At the transition-state theory on rev-vdW-DF2//r2SCAN+rVV10 level, the reaction MoOF4 → MoF4* + O* at a full inhibitor layer of aniline (bound by aniline → C6H6N* + ½ H2; 2.0 per nm²), less one molecule per cell, on bare W(110) slab (1.48 nm² cell, gas at 10 Pa) (remark: not checked against measurements; with estimated vibrations) shows a log10(k/s⁻¹) from the adsorbed state at 400 °C of 13.1.

According to HSE, interstitial Co in 4H-silicon carbide (4H polytype, charge +1, spin 1, about C3v symmetry, nucleus: Si with 4 C at 1.88 to 1.90 Å, 3.78 Å from the atom with the most spin, mean of 3 alike) has an atomic spin population (Voronoi partitioning) of 0.009 electrons, a net s-electron spin within the atom's projector augmented-wave sphere of 0.002 electrons, a p-orbital spin population in the atom's PAW sphere of 0.003 electrons and a d-projected spin magnetization within the atom's PAW sphere of 0.001 electrons.